Computed values

Crystal  Symmetry  System  Functional  Remark  Result
ordered Ba<sub>0.5</sub>Sr<sub>0.5</sub>Zn<sub>2</sub>InGa  Amm2  -  r²SCAN+rVV10+SOC  -  formation energy -0.37 eV per atom
Cu2ZnIn2Se5  Cm  -  GGA-PBEsol  -  volume 23.7 Å³ per atom
WTiRuNi  Pmmm  -  HISS  -  density of states within about 0.2 eV of the Fermi level 0.632 states/eV per atom; mean Fermi velocity 5.341 10⁵ m/s
LiTlCl2  Cmcm  +1.5% biaxial strain in the (010) plane  CHGNet 0.3.0 (machine-learned potential)  -  volume 27.2 Å³ per atom
FrAlTe<sub>2</sub>  P6<sub>3</sub>/mmc  -  GGA-PBEsol  -  bulk modulus 34 GPa
ordered K<sub>0.75</sub>Rb<sub>0.25</sub>TlS  P3m1  -  GGA-PBEsol  -  hole mass (harmonic mean over directions) 1.065 m_e; shear modulus (Hill average) 8.41 GPa; Young's modulus (Hill average) 21.77 GPa; elastic constant C11 30.47 GPa; elastic constant C12 10.40 GPa; elastic constant C13 12.47 GPa
TiMnRhSn  F-43m  fixed TiMnRhGe cell  MACE-MPA-0 (machine-learned potential)  -  lowest optical phonon at the zone centre (negative if imaginary) 238.5 cm⁻¹
PdAlO<sub>2</sub>  P6<sub>3</sub>/mmc  -  SevenNet-l3i5 (machine-learned potential)  -  formation energy -1.94 eV per atom
CuGa<sub>2</sub>Te<sub>4</sub>  P-42m  -  GGA-PBEsol  without LO-TO splitting  highest zone-center phonon 227 cm⁻¹
Si<sub>3</sub>N  P6<sub>3</sub>22  -  GGA-PBEsol  -  volume 12.1 Å³ per atom
LaPdBi  F-43m  -  MS-B86bl  -  formation energy -1.06 eV per atom
Mg<sub>2</sub>CdZn<sub>3</sub>Te<sub>6</sub>  P3m1  (0001)-plane biaxial strain: +1.6%  LDA  -  volume 30.9 Å³ per atom